- Rb3CaPb2Cl9 [P-3m1]: r2SCAN+SOC valence spin splitting 0.00 meV, valence spin splitting coefficient α 0.00 eV Å, conduction spin splitting 0.00 meV, conduction spin splitting coefficient α 0.00 eV Å
- SrAg9Zn2 [I41/amd, No. 141]: r2SCAN meta-GGA width of hyperbolic range 0.00 eV, mean interband ε2 from 800 to 2500 nm 55
- BaSrReN3 [P63/mmc, No. 194]: r2SCAN meta-GGA computed band gap 2.8 eV
- VCuGaAl [Pmmm]: r2SCAN meta-GGA nearest neighbours (Cu–Al) 2.63 Å, nearest neighbours (V–Ga) 2.63 Å
- RbK2AgBr4 [Cmcm]: r2SCAN+rVV10 field gradient Vzz (Rb) -1.02 ×10²¹ V/m², field gradient's asymmetry (Rb) 0.06, quadrupole coupling size (Rb) 3.29 MHz, highest NQR line (Rb) 1.65 MHz, field gradient Vzz (K) 0.70 ×10²¹ V/m², field gradient's asymmetry (K) 0.08
- Hf2VRu5B2 [P4/mbm, No. 127], 99Ru nuclear gamma resonance (NGR) spectrum: r2SCAN meta-GGA mean isomer shift against Ru metal -0.11 mm/s
- SrPb2MgCl8 [P2/m, No. 10]: r2SCAN+SOC r2SCAN gap with the coupling 3.40 eV
- ordered BaSe1.5S0.5 [P1, No. 1]: r2SCAN+rVV10 elastic constant (C45) -1.5 GPa, elastic constant (C46) 0.4 GPa, elastic constant (C56) -3.8 GPa
- MgGa5 [Cm]: r2SCAN meta-GGA resistivity times mean free path along worst axis 8.82 ×10⁻¹⁶ Ω m²
- SrZnAl [Pnma]: r2SCAN meta-GGA reflectance (450 nm) 51 %, reflectance (550 nm) 63 %, reflectance (633 nm) 60 %, reflectance (650 nm) 59 %
- InSnAsSe [P3m1]: r2SCAN+rVV10 formation energy -0.4 eV per atom
- Na2VBr4 [Cmmm]: r2SCAN+U+rVV10 other spins edge below the valence band top 1.70 eV, other spins edge above the conduction band bottom 0.74 eV
- RbAg2PSeS3 [Cm]: r2SCAN shifted to the HSE06 gap refractive index at 589 nm (at 17° from a) 2.37, refractive index at 589 nm (along b) 2.52, refractive index at 589 nm (at 57° from c) 2.54
- ErICl2 [C2/m, No. 12]: r2SCAN+rVV10 shifted to the HSE06 gap (remark: 4f levels left out) onset of direct absorption at 1 per μm 4.80 eV, computed onset above band gap 0.29 eV, onset of direct absorption at 10 per μm 4.88 eV, direct absorption at 589 nm 0.00 per μm, efficiency of an ideal solar cell 0.5 μm thick by direct absorption 0.0 %
- Fe6Ni5Rh [Cmmm]: r2SCAN meta-GGA magnetisation 1.81 T, spin polarisation at Fermi level -57 %
- C15H23NO [C2]: r2SCAN+rVV10 formation energy -0.1 eV per atom